When Pd<sub>6</sub>PtAg<sub>5</sub> in Immm is calculated with r²SCAN, the absorption of a small sphere in water (400 to 700 nm) is 21 μm²/μm³ and the absorption of a small sphere in water (700 to 1350 nm) is 4.5 μm²/μm³.

When Ca2Au5Ga2 in P4/mmm is calculated with r²SCAN, the absorption of a small sphere in water (400 to 700 nm) is 22 μm²/μm³ and the absorption of a small sphere in water (700 to 1350 nm) is 3.5 μm²/μm³.

We ran r²SCAN on Pt<sub>2</sub>AuZn<sub>7</sub> in P3m1 and found that its absorption of a small sphere in water (400 to 700 nm) is 21 μm²/μm³ and its absorption of a small sphere in water (700 to 1350 nm) is 1.8 μm²/μm³.

We ran r²SCAN on Mg<sub>3</sub>Pd<sub>12</sub>Bi in P4/mmm and found that its absorption of a small sphere in water (400 to 700 nm) is 15 μm²/μm³ and its absorption of a small sphere in water (700 to 1350 nm) is 4.6 μm²/μm³.